Crystal; Space group; Method; Compression modulus [GPa]
Y4PdAl3; P4/mmm; r²SCAN; 72
NaNbCl6; P21/c; r2SCAN+rVV10; 14
ZnSeO3; Pnma; r²SCAN; 94
Y3As2Te; P-3m1; r2SCAN+rVV10; 78